{"compound": "monteponite (CdO)", "system": "(001) slab, 11.8 Å thick", "method": "GGA-PBE", "remark": "doubtful", "work function φ [eV]": 4.89}